Task: estimate the ωB97M-V/SMD//B3LYP-D4 result for the aqueous cleavage of the Si-O bond of Si(CH2NH2)(OH)2-OSiH3 (a cluster model of a low-k film or a silane's monolayer) by water (helped by H3PO4) (3 further explicit waters, etchant at 1 mol/L, associative path) (remark: this method missed its lab check).
Answer: G_rel of the product complex (25 °C, reference: infinitely separated reactants) -11.7 kJ mol⁻¹

Q: What does LAK on r2SCAN geometries give for an O atom (bonded to 2 Ga and 1 Zn; 2.58 Å from the defect) at an O vacancy (charge +2; the missing O was bonded to 2 Ga and 2 Zn; nearest metals Ga at 2.1 Å, Ga at 2.3 Å, Zn at 2.4 Å, Zn at 2.7 Å and Ga at 3.6 Å) in a-GaZnO (Ga:Zn = 2:1) (remark: such values missed their lab check; a learned potential made the glass)?
A: The nuclear quadrupole coupling constant C_Q of ¹⁷O is 5.06 MHz.

Task: estimate the optB88-vdW on rev-vdW-DF2 geometries result for an ordered monolayer of the thiol C6HF5S (R-SH → RS* + ½ H2, R = pentafluorophenyl) on bare RuAl(110) surface (packing density 3.19 molecules/nm², 2 per supercell) (remark: this kind of calculation missed its lab check; r2SCAN+rVV10's magnetism here may be an artefact; such changes were mostly too negative; noisy by about 0.05 eV).
Answer: change in work function after coating (Δφ) 0.31 eV

Q: What does DD-PBE0 give for Cl on O's site in amorphous InGaZnO4 (cooled at 3 K/ps) (at an O site originally bonded to Zn at 1.98 Å, In at 2.15 Å, In at 2.17 Å, In at 2.19 Å) (remark: a learned potential made the glass; not checked against measurements; one site in one model)?
A: The Fermi level, counted upwards from the conduction band minimum, at which the ion takes two electrons and parts into a neutral O vacancy and a distant ion (charge +1) is 0.17 eV.

Q: What does RPBE give for Ti_2 on clean tetragonal W2N(001) (β-Mo2N structure) (most stable cluster geometry obtained, surface reaction not included) (remark: the same calculation in r2SCAN+rVV10 missed its lab check; the intact adatom is only metastable; rests on an intact structure that is metastable against reacting with the surface; the surface is metastable, as it has a lower form)?
A: The binding energy per atom relative to isolated adatoms (positive = bound) is 0.11 eV and the E_detach (one atom to an isolated adatom) is 0.21 eV.

Task: estimate the LAK on r2SCAN geometries result for a Ga atom (bonded to 5 O; to 4 O without the defect; 3.38 Å from the defect) at an O vacancy holding two H (charge 0; as two H on metals; the missing O was bonded to 3 Ga; nearest metals Ga at 1.7 Å, Ga at 1.9 Å, Ga at 2.1 Å, Zn at 2.9 Å and Ga at 3.0 Å) in a-GaZnO (Ga:Zn = 5:1) (remark: such values missed their lab check; a learned potential made the glass).
Answer: NQCC C_Q for Ga-71 12.8 MHz

Q: What does HSE06 on r2SCAN+rVV10 geometries give for polar orthorhombic (Pca21) Hf0.5Zr0.5O2 with Gd on 6.25% of the cation sites and compensating vacancies on 1.56% of the O sites (on a (001) polar-phase template at +2% epitaxial strain, in its own energetically favored orientation, one Hf15Zr15Gd2O63 quasirandom configuration) (remark: not checked against measurements)?
A: The relative energy with respect to the ferroelectric Pca2_1 film is -13.2 meV per formula unit.

Task: estimate the LAK on r2SCAN geometries result for an O atom (bonded to 2 Ga and 1 Zn; 2.64 Å from the defect) at an O vacancy holding two H (charge 0; as two H on metals; the missing O was bonded to 2 In, 1 Ga and 1 Zn; nearest metals Zn at 2.1 Å, In at 2.2 Å, Ga at 2.3 Å, In at 2.4 Å and In at 3.3 Å) in a-InGaZnO (In:Ga:Zn = 1:2:1) (remark: such values missed their lab check; a learned potential made the glass).
Answer: nuclear quadrupole coupling constant C_Q of ¹⁷O 5.76 MHz

Task: estimate the HSE06 ΔSCF on r2SCAN geometries result for a-InGaZnO (In:Ga:Zn = 10:1:1) (quenched, defect-free, sample ID 5) (remark: such values missed their lab check; a learned potential made the glass).
Answer: shift in mean XPS binding energy difference (O 1s − In 3d), referenced to crystalline In2O3 -0.14 eV, average O 1s − Ga 2p core-level binding energy difference minus that of crystalline β-Ga2O3 -0.52 eV and shift in mean XPS binding energy difference (O 1s − Zn 2p), referenced to crystalline ZnO -0.40 eV

Task: estimate the r2SCAN on HSE06 geometries result for a pair made of a tin-for-hafnium substitution and a niobium-for-hafnium substitution (Sn_{Hf}–Nb_{Hf}) in m-HfO2 (q = -2, S = 1/2, approximately C1 symmetry).
Answer: total spin population on the Hf atoms 0.06 electrons, total spin population on the Nb atoms 0.74 electrons, total spin population on the O atoms 0.20 electrons and total spin population on the Sn atoms -0.01 electrons

Task: estimate the HSE06 result for a pair made of an yttrium-for-zirconium substitution and a silicon-for-zirconium substitution (Y_{Zr}–Si_{Zr}) in monoclinic O2Zr (No. 14) (q = 0, S = 1/2, approximately C1 symmetry) (remark: a lower, rearranged state exists).
Answer: total spin population on the O atoms 1.03 electrons, total spin population on the Si atoms 0.00 electrons, total spin population on the Y atoms 0.00 electrons and total spin population on the Zr atoms -0.03 electrons

Task: estimate the r2SCAN result for an O atom (bonded to 1 Ga and 3 Zn; 3.90 Å from the defect) at an O vacancy (charge 0; the missing O was bonded to 1 Ga and 3 Zn; nearest metals Ga at 1.4 Å, Zn at 1.7 Å, Zn at 1.8 Å, Zn at 2.5 Å and Zn at 3.5 Å) in a-InGaZnO (In:Ga:Zn = 1:3:6) (remark: not checked against measurements; a learned potential made the glass; with the core hole its sign may differ).
Answer: O 1s XPS binding energy shift (initial-state approximation) referenced to the mean of all O sites in the defect-free film 0.09 eV and initial-state O 1s core-level binding energy shift relative to the same atom in the defect-free structure -0.22 eV

Q: What does ωB97M-V//ωB97X-D3(BJ) give for the gas-phase protolysis B(CH3)(OH)2 + H2O → B(OH)3 + CH4?
A: The ΔHr(T = 298 K) is -119.9 kJ mol⁻¹, the Gibbs free energy of the products relative to the reactants at 100 °C and 1 bar is -108.9 kJ mol⁻¹, the Gibbs free energy of the products relative to the reactants at 200 °C and 1 bar is -106.3 kJ mol⁻¹, the Gibbs free energy of the products relative to the reactants at 300 °C and 1 bar is -103.5 kJ mol⁻¹ and the Gibbs free energy of the products relative to the reactants at 400 °C and 1 bar is -100.8 kJ mol⁻¹.

Q: What does r2SCAN give for As on Ge's site next to interstitial H in diamond-cubic Ge (Fd-3m) (at the measured lattice, charge 0, C3v symmetry) (remark: the cell may be too small)?
A: The defect bond length d_H-Ge from a single-k-point calculation in the 64-site supercell is 1.598 Å and the net spin magnetic moment is 0 μ_B.

Q: What does HSE06 on r2SCAN geometries give for Al-doped cubic ZnS (F-43m) with 3.12% of the Zn sites substituted (8.0×10²⁰ cm⁻³) (without spin-orbit coupling, periodic arrangement of neutral dopant atoms, undoped bulk r2SCAN cell dimensions) (remark: not checked against measurements)?
A: The Fermi level position above the conduction band edge of the undoped host in the rigid-band approximation (RBA) at the same electron count is 1.032 eV and the DOS at the Fermi level in the rigid-band approximation (undoped host, same electron density) is 2.6e+21 per eV per cm³.

Task: estimate the ωB97M-V/SMD//B3LYP-D4 result for TS3, NH3-assisted Ge-Si hydrolysis of Ge(OH)3-SiH3 (SiGe cluster), aq. (3 further explicit waters, etchant at 1 mol/L, associative path; at this point: H transfer).
Answer: q_IAO(central Ge) 1.75 e and charge of the departing Si atom in the intrinsic atomic orbital basis -0.05 e

Q: What does ωB97M-V/SMD//B3LYP-D4 with 12 explicit outer waters give for the acid dissociation [WO2(C2H4O2)2(OH)2] ⇌ [WO2(C2H3O2)2(OH)(H2O)]⁻ + H⁺ in water (ligand, in any protonation state: acetate) (remark: this method missed its lab check; the method's mean absolute error on like measurements is 1.6 log units)?
A: The −log₁₀ Ka (T = 25 °C) is -0.9 and the standard Gibbs free energy of reaction at 25 °C is -5.1 kJ mol⁻¹.

Task: estimate the r2SCAN result for carbon interstitial migration in sinoite (N2OSi2) (path: the lowest for long-range travel along one line, charge -2) (remark: a rival form or path lies close; not checked against measurements).
Answer: ΔVm (> 0 if the migration barrier rises under compression) -3.2 Å^3, strain derivative of the migration barrier for biaxial strain in the (001) plane (tensile positive) 102 meV/% and slope of the hopping barrier versus tensile strain for uniaxial loading along [100] 39 meV/%

Q: What does r2SCAN+rVV10 + harmonic transition-state theory on rescaled rev-vdW-DF2 geometries and vibrations give for outward diffusion of N at the Sc-terminated ScSi(010) surface (axes c < a < b, the most weakly bound atom of an adsorbed layer of 10.3 N atoms/nm² (6 per cell), with the others left on the surface, from its most stable site up to 2.15 Å deep to that on the surface) (remark: not checked against measurements)?
A: The common logarithm of the first-order rate constant (s⁻¹) at 200 °C is -3.3, the common logarithm of the first-order rate constant (s⁻¹) at 300 °C is -0.4 and the common logarithm of the first-order rate constant (s⁻¹) at 400 °C is 1.6.

Task: estimate the HSE06 ΔSCF on r2SCAN+rVV10 geometries result for a C atom (in C16H41N4Ta; bonded to 2 H, N and C; one of 6 alike) of reacted Ta(NtBu)(NEt2)3 (turned into C16H41N4Ta (with H2 from the slab, on O)) on amorphous Al2O3 with 7.2 OH per nm² (coverage 0.45 per nm²) (remark: not checked against measurements; one small patch, and a learned potential made the glass; the surface is metastable, as it has a lower form; other products may be lower).
Answer: core-level C 1s binding-energy shift (relative to C bonded to 2 H, N and C in gaseous Ta(NtBu)(NEt2)3, a mean over 6 such atoms) 0.02 eV

Task: estimate the r2SCAN+rVV10 result for a shorted capacitor of wurtzite Al0.67Sc0.33N (0001) between W(110) electrodes (8 cation planes thick, ordered alloy with zigzag chains of the rarer cation, bcc W strained to fit the film, abrupt single-domain model, with 1/3 N added for each outermost cation at its top interface) (remark: not checked against measurements; such voltages were far off in lab checks, mostly with the wrong sign).
Answer: built-in potential at zero displacement field (top minus bottom electron barrier) 0.19 V

Q: What does PBEsol on r2SCAN+rVV10 geometries give for an unsupported ultrathin film of rutile-phase GeO2 (P42/mnm) consisting of 6 cation planes parallel to (100) (2×2 slab, coverage of 5 H2O per 51 Å² on each face) (remark: the same calculation in r2SCAN+rVV10 missed its lab check)?
A: The surface energy γ (mean of both faces, relative to the crystal and free H2O at 0 K) is -0.53 J m-2 and the ΔE_ads per H2O vs. the bare slab (exothermic if negative) is -0.989 eV.

Task: estimate the HSE06 result for V_N + F near the Al2O3/GaN(0001) interface (depth 4.1 Å in the GaN, Ga-polar (0001) face against Al2O3, interface 1) (remark: one site in one model; shallow levels aren't counted).
Answer: thermodynamically stable charge state for EF at the GaN valence band maximum 2 e and stable defect charge state at EF = EC of GaN 0.00 e

Task: estimate the r2SCAN with half a core hole result for an O atom (neighbours Ga at 1.93 Å (which has 5 O), Ga at 1.96 Å (4 O), In at 2.10 Å (6 O), In at 2.28 Å (6 O); 3.58 Å from the defect) at an O vacancy (charge +2; the missing O was bonded to 3 Ga; nearest metals Ga at 1.6 Å, Ga at 2.4 Å, Ga at 3.1 Å, In at 3.3 Å and Ga at 3.6 Å) in amorphous In-Ga oxide (In:Ga = 1:5) (remark: such values missed their lab check; a learned potential made the glass; includes a lasting rearrangement of the glass).
Answer: O K-edge XAS onset shift vs. the same atom in the defect-free structure 0.02 eV and defect-induced shift of the same atom's O K-edge absorption centroid -0.24 eV

Q: What does HSE06 give for substitutional Al on an Ga site near the amorphous Al2O3/amorphous InGaZnO4 interface (distance to interface 1 = 2.2 Å, in a-InGaZnO4, O coordination number 5) (remark: one site in one model; includes a wider rearrangement of the stack; involves a charge at which the stack's own anions bond to each other; this method missed its lab check)?
A: The effective electron correlation energy, U_eff, of the defect in charge state +1 is -1.00 eV.

Task: estimate the LAK with a full core hole on r2SCAN geometries result for an O atom (neighbours Ga at 1.83 Å (which has 4 O), Ga at 1.84 Å (4 O), Zn at 2.06 Å (4 O)) in a-InGaZnO (In:Ga:Zn = 2:3:1) (defect-free quenched configuration #1, spectral broadening 1 eV, measured ZnO peak used as the energy calibration standard) (remark: not checked against measurements; a learned potential made the glass).
Answer: σ_peak (O K-edge absorption, 1st of 2 peaks) 1.19 Mb and oxygen K-edge photoabsorption cross section at peak 2 of 2 1.03 Mb

Task: estimate the HISS result for the silicon–vacancy pair (v_{C}–Si_{C}) in C (No. 227) (M_tot = 1 μ_B at q = +1, M_tot = 2 μ_B at q = 0) (remark: such values missed their lab check).
Answer: Franck–Condon relaxation energy in charge state +1 after a vertical transition from charge state 0 0.11 eV, Huang–Rhys factor in charge state +1, starting from the geometry of charge state 0 1.7, accepting-mode phonon energy ħΩ for charge state +1, along the +1/0 configuration coordinate 64 meV, Franck–Condon relaxation energy in charge state 0 after a vertical transition from charge state +1 0.15 eV, Huang–Rhys factor in charge state 0, starting from the geometry of charge state +1 2.0 and accepting-mode phonon energy ħΩ for charge state 0, along the +1/0 configuration coordinate 75 meV

Task: estimate the HSE06 (partly with r2SCAN force constants) + T-matrix result for a ruthenium-for-boron substitution (Ru_{B}) in c-AsB (q = +1) (remark: not checked against measurements; from a small supercell, whose images affect the defect strongly).
Answer: ν_res, lowest resonant scattering frequency of phonons, sharp or broad, from phase shifts 3.0 THz

Task: estimate the r2SCAN result for B diffusion along the coincidence interface of Rh(111) with O-terminated α-quartz SiO2(0001) (coincidence-site match of 13:4 surface cells, θ = 13.9°, SiO2 strain -1.5%, -1.5%) (remark: this method missed its lab check; an idealized interface).
Answer: substitutional boron energy relative to the most stable boron state there 0.00 eV

Task: estimate the rev-vdW-DF2 result for the band of the rock of CH3 bonded to C (the higher in wavenumber of 2 such; 2 modes per cell) at the reacting site after the step Ru(dmbd)(CO)3 → Ru(dmbd)(CO)2* + CO (dmbd = 2,3-dimethylbutadiene) on β-Si3N4(0001) (NH2: 6.0 nm⁻², NH: 6.0 nm⁻²) (lateral cell size 1.5 nm²) (remark: such values missed their lab check in r2SCAN+rVV10; the product may have lower forms).
Answer: intensity-weighted band center in the harmonic approximation 1018 1/cm

Q: What does TASK give for the Si vacancy near the interface of a SiO2 layer on 4H-SiC(11-20) (4H-SiC side of interface 1, 0.7 Å deep, C_3O_1 site) (remark: one site in one model; a metastable level in HSE06; the same calculation in HSE06 missed its lab check)?
A: The -2/-3 trap level above the valence band edge of 4H-SiC is 2.70 eV.

Q: What does HSE06 on r2SCAN geometries give for an O atom (bonded to 2 In and 1 Zn at 1.90 to 2.07 Å) in amorphous In-Zn oxide (In:Zn = 2:1) (defect-free, quenched sample 5) (remark: such values missed their lab check; a learned potential made the glass)?
A: The nuclear quadrupole coupling constant C_Q of ¹⁷O is 5.93 MHz.